Simulation summary

* beta-Si3N4 (P63/m, no. 176), point defect C_{N}, N site with 3 Si ligands, mean bond length 1.74 Å, net spin moment 1 μB when the charge is 0 and 0 μB when it is -1, metastable geometry at charge 0: DD-r2SCAN (remark: such values missed their lab check) vertical photoluminescence energy for electron capture at charge 0 3.48 eV, E_opt (vertical), electron photoionization to the conduction band from charge -1 5.16 eV, vertical transition energy for radiative hole capture, initial charge state -1 1.79 eV, vertical hole photoionization energy of the defect in charge state 0 3.47 eV
* β-Ga2O3, point defect C_{O}, O site with 4 Ga ligands, mean bond length 2.01 Å, net spin moment 1 μB when the charge is -1 and 0 μB when it is -2, metastable geometry at charge -1: hybrid DFT (HSE06) (remark: the host also self-traps holes; such energies were too low in their lab check) vertical transition energy for radiative hole capture, initial charge state -2 2.24 eV
* wurtzite GaN (P63mc, no. 186), point defect Mn_{Ga}, M_tot = 2 μ_B at q = +2, M_tot = 3 μ_B at q = +1: DFT (r2SCAN) (remark: such energies were too low in their lab check) vertical photoluminescence energy for electron capture at charge +2 1.32 eV, vertical hole photoionization energy of the defect in charge state +2 1.04 eV
* monoclinic HfO2 (P21/c), N on O's site next to interstitial H, on the O site with 4 Hf neighbours at a mean 2.20 Å, net spin 1 μB at charge -1 and 0 μB at charge -2, in a metastable form at charge -1: hybrid DFT (HSE06) (remark: one charge is never the lowest (negative U); the pair isn't bound at some charges; the host also self-traps holes; such energies were too low in their lab check) vertical transition energy for radiative hole capture, initial charge state -2 1.18 eV, vertical hole photoionization energy of the defect in charge state -1 4.86 eV
* 4H-SiC, point defect Re_{Si}, at the k site of Si, total magnetic moment 1 μ_B for q = +2 and 2 μ_B for q = +1: DD-r2SCAN (remark: such values missed their lab check) vertical photoluminescence energy for electron capture at charge +2 2.91 eV, vertical hole photoionization energy of the defect in charge state +2 0.59 eV
* α-quartz SiO2 (P3221), Te on O's site, net spin 1 μB at charge +3 and 2 μB at charge +2: DD-r2SCAN (remark: it has rearranged away from the named sites; an unsure charge correction; such values missed their lab check) vertical photoluminescence energy for electron capture at charge +3 5.98 eV, vertical hole photoionization energy of the defect in charge state +3 4.60 eV
* diamond cubic Si, point defect Fe_{Si}, M_tot = 3 μ_B at q = +1, M_tot = 4 μ_B at q = 0: DD-r2SCAN (remark: the spin is unsure; such values missed their lab check) vertical photoluminescence energy for electron capture at charge +1 0.94 eV, E_opt (vertical), electron photoionization to the conduction band from charge 0 1.08 eV, vertical transition energy for radiative hole capture, initial charge state 0 0.06 eV, vertical hole photoionization energy of the defect in charge state +1 0.20 eV
* Ge-I, point defect Nb_{Ge}, M_tot = 1 μ_B at q = 0, M_tot = 2 μ_B at q = -1: DFT (r2SCAN) (remark: one charge would lose its carrier to a band; such energies were too low in their lab check) vertical photoluminescence energy for electron capture at charge 0 0.43 eV
* hexagonal La2O3 (P-3m1, no. 164), point defect V_{O}, O site with 4 La ligands, mean bond length 2.39 Å, net spin moment 0 μB when the charge is +2 and 1 μB when it is +1, metastable geometry at charge +1: DFT (r2SCAN) (remark: such energies were too low in their lab check) vertical photoluminescence energy for electron capture at charge +2 0.20 eV, E_opt (vertical), electron photoionization to the conduction band from charge +1 2.19 eV
* InGaZnO4 (P2/m, no. 10), point defect F_{i}, ordered cation arrangement, net magnetization 1 μB (q = 0), 0 μB (q = -1): hybrid DFT (HSE06) (remark: such energies were too low in their lab check) vertical photoluminescence energy for electron capture at charge 0 0.21 eV, vertical hole photoionization energy of the defect in charge state 0 2.81 eV
* zinc-blende SiGe (F-43m), interstitial Zn, an ordered alloy, net spin 0 μB at charge +2 and 1 μB at charge +1: HISS (remark: such values missed their lab check) vertical photoluminescence energy for electron capture at charge +2 1.00 eV, E_opt (vertical), electron photoionization to the conduction band from charge +1 1.03 eV, vertical transition energy for radiative hole capture, initial charge state +1 0.32 eV, vertical hole photoionization energy of the defect in charge state +2 0.35 eV
* α-Al2O3 (R-3c), P on O's site, net spin 1 μB at charge 0 and 0 μB at charge -1: DFT (r2SCAN) (remark: such energies were too low in their lab check) vertical photoluminescence energy for electron capture at charge 0 2.30 eV, E_opt (vertical), electron photoionization to the conduction band from charge -1 4.61 eV, vertical transition energy for radiative hole capture, initial charge state -1 2.54 eV, vertical hole photoionization energy of the defect in charge state 0 4.85 eV
* monoclinic ZrO2 (P21/c, no. 14), point defect Ru_{Zr}, M_tot = 2 μ_B at q = +2, M_tot = 3 μ_B at q = +1: DFT (r2SCAN) (remark: the spin is unsure; a lower electronic state was found; such energies were too low in their lab check) vertical photoluminescence energy for electron capture at charge +2 2.69 eV
* cubic InP (F-43m, no. 216), point defect Ga_{P}, M_tot = 2 μ_B at q = 0, M_tot = 1 μ_B at q = -1: DD-r2SCAN (remark: the spin is unsure; such values missed their lab check) vertical photoluminescence energy for electron capture at charge 0 0.41 eV, E_opt (vertical), electron photoionization to the conduction band from charge -1 0.91 eV, vertical transition energy for radiative hole capture, initial charge state -1 0.57 eV, vertical hole photoionization energy of the defect in charge state 0 1.07 eV
* cubic diamond (C), point defect Ga_{C}, M_tot = 2 μ_B at q = +1, M_tot = 1 μ_B at q = 0: hybrid DFT (HSE06) (remark: such energies were too low in their lab check) vertical photoluminescence energy for electron capture at charge +1 4.98 eV, vertical hole photoionization energy of the defect in charge state +1 0.32 eV